FeCoNi3 (Cmcm), (0 1 0) slab, d_slab = 17.3 Å / LDA / work function: 4.77 eV
Nb5V (C2/m), (0 1 0) slab, d_slab = 6.8 Å / HSE12s / work function: 4.72 eV
RuRh8, (100) film, about 8 Å thick ({110} on the underlying cubic axes), with Au for the outermost Rh / HSEsol / work function: 5.30 eV
NiAg2Cu4 (I4mm), (1 0 0) slab, d_slab = 4.1 Å / r2SCAN+rVV10 (remark: doubtful: the cells may differ in a second way, such as a distortion that only some of them made, so their differences needn't come from the stated change) / work function: 4.28 eV
CaMgLa2 (P4mm), (1 1 0) slab, d_slab = 10.4 Å / BEEF-vdW / work function: 3.03 eV
ThOsSi3 (I4mm), (1 0 0) slab, d_slab = 12.6 Å / MS-PBEl / work function: 4.07 eV
Sr2PtIn6 (P-3m1), (10-10) slab, d_slab = 5.7 Å / HSE06 / work function: 2.81 eV
PdIn2 (I4/mcm), (100) surface, 6.5 Å film / v2-sregTM / work function: 4.11 eV
ScSe5 (Cmcm), 2D sheet, 2L / rVV10 (remark: doubtful) / work function: 5.71 eV
Ta3Ru2Al (P4/mmm), (1 1 0) slab, d_slab = 4.2 Å / r2SCAN / work function: 4.34 eV
HfAs (Cmcm), (0 0 1) slab, d_slab = 10.9 Å / HSE06 / work function: 2.98 eV
Ta2Se, neutral Ta vacancy (13-fold site) in a sheet, 54 atoms/cell / PBEsol (remark: doubtful) / work function: 3.92 eV
Ir2PtNiAl4 (P4mm), (1 1 0) slab, d_slab = 6.2 Å / PBEsol / work function: 5.02 eV
Nb8Ru (I4/mmm), (1 0 1) slab, d_slab = 9.2 Å / r2SCAN / work function: 3.66 eV
Y4Ir2Pd (R-3m), (10-11) slab, d_slab = 8.2 Å / rVV10 / work function: 3.11 eV
RhAuGa3 (C2/m), (1 1 0) slab, d_slab = 4.4 Å / HSE06 / work function: 4.56 eV
SrAu2P (I-4m2), (100) surface, 8.7 Å film / PBEsol / work function: 3.66 eV
Sc2RuZn2 (I4/mmm), (1 0 1) slab, d_slab = 12.6 Å / HSE06 / work function: 3.09 eV
SnS2, Sb substituting for S in a sheet, 1 in 24 / LDA (remark: doubtful) / work function: 6.15 eV
Y6BS5 (C2/m), (010) surface, 11.6 Å film / r2SCAN / work function: 2.38 eV
NiSi (Pmmn), (1 0 0) slab, d_slab = 8.8 Å / WC / work function: 4.82 eV; vs observed: NiSi (Pnma): work function 4.84 eV
NbMoCo4 (P-3m1), (10-10) slab, d_slab = 8.1 Å / PBEsol / work function: 4.37 eV
ScInAl (P-6m2), (11-20) slab, d_slab = 11.6 Å / r2SCAN / work function: 4.27 eV
Ti4CrPd3 (P4/mmm), (110) surface, 4.1 Å film / PBEsol / work function: 4.02 eV